{"formula": "AlYN2", "sg": "C2/m, #12", "xc": "DFT-LDA", "theoretical band-gap energy [eV]": 0.67}
{"formula": "LaSc2Si4", "sg": "Immm", "case": "-1.5% biaxial strain in the (001) plane", "xc": "r2SCAN meta-GGA", "theoretical band-gap energy [eV]": 0.00}
{"formula": "Sn2AuPdCu2", "sg": "P4/nmm, #129", "xc": "DFT (PBEsol)", "theoretical band-gap energy [eV]": 0.00}
{"formula": "NaTaI6", "sg": "C2/m", "xc": "HSE06+D3", "theoretical band-gap energy [eV]": 1.81}
{"formula": "Hg3MgS2Se2", "sg": "R3m, #160", "xc": "HSE06 hybrid DFT", "theoretical band-gap energy [eV]": 0.52}
{"formula": "CO2-III", "sg": "Cmce", "case": "at 2 GPa", "xc": "DD-RSH-CAM", "theoretical band-gap energy [eV]": 12.04}
{"formula": "Sr2Ba2Se3Te", "sg": "Pmmm, #47", "case": "(001) plane strained biaxially by -2%", "xc": "sX-LDA", "theoretical band-gap energy [eV]": 2.07}
{"formula": "ZrPbAl2O6", "sg": "R3, #146", "case": "R3-type order, 23% pairs of dissimilar atoms", "xc": "DD-r2SCANH", "theoretical band-gap energy [eV]": 4.69}
{"formula": "Mg3Y3Hg3TlIn2", "sg": "Imm2", "xc": "r2SCAN meta-GGA", "theoretical band-gap energy [eV]": 0.00}
{"formula": "TaScS4", "sg": "P2/m, #10", "case": "biaxially strained by +2.4% in the (100) plane, cell otherwise fixed", "xc": "HISS+SOC", "theoretical band-gap energy [eV]": 1.32}
{"formula": "Al4PtRu3", "sg": "Pmmm, #47", "xc": "HSE06 hybrid DFT", "theoretical band-gap energy [eV]": 0.00}
{"formula": "C10H6O6", "sg": "C2/c, #15", "case": "under 0.5 GPa", "xc": "HSE06+D3(BJ)", "theoretical band-gap energy [eV]": 3.22}
{"formula": "Li2Au2La", "sg": "I4/mmm, #139", "case": "biaxially strained by +1.6% in the (001) plane, cell otherwise fixed", "xc": "r2SCAN meta-GGA", "theoretical band-gap energy [eV]": 0.00}
{"formula": "TlRhNbLi", "sg": "F-43m, #216", "xc": "sX-LDA", "theoretical band-gap energy [eV]": 0.94}
{"formula": "Cu4Au", "sg": "I4/mmm, #139", "xc": "vdW-DF3-opt2", "theoretical band-gap energy [eV]": 0.00}
{"formula": "NiFr2F6", "sg": "Fm-3m, #225", "case": "biaxially strained by +1.5% in the (001) plane, cell otherwise fixed", "xc": "DSH", "theoretical band-gap energy [eV]": 8.32}
{"formula": "LuHBrI", "sg": "P3m1", "xc": "vdW-DF", "theoretical band-gap energy [eV]": 3.25}
{"formula": "Ti4TaC5", "sg": "I4/m", "case": "at 15 GPa", "xc": "DFT-LDA", "theoretical band-gap energy [eV]": 0.00}
{"formula": "Ge5Se6", "sg": "R-3m, #166", "case": "at the lattice parameters of Ge5Te6", "xc": "r2SCAN+rVV10", "theoretical band-gap energy [eV]": 0.00}
{"formula": "VLiTe2", "sg": "P6_3/mmc, #194", "xc": "DFT (PBEsol)", "theoretical band-gap energy [eV]": 0.40}
{"formula": "C12H4N2Se2", "sg": "P-1, #2", "xc": "SCAN0", "theoretical band-gap energy [eV]": 1.76}
{"formula": "GaMgF5", "sg": "C2/c, #15", "case": "(100) plane strained biaxially by -2.4%", "xc": "HSE06 hybrid DFT", "theoretical band-gap energy [eV]": 7.99}
{"formula": "AlScY2N4", "sg": "C2/m, #12", "case": "uniaxial [010] strain of +1%", "xc": "SCAN", "theoretical band-gap energy [eV]": 0.67}
{"formula": "Cu2In2Te3S", "sg": "C2", "case": "+0.8% uniaxial strain along [001]", "xc": "GW (G0W0 from HSE06)", "theoretical band-gap energy [eV]": 0.97}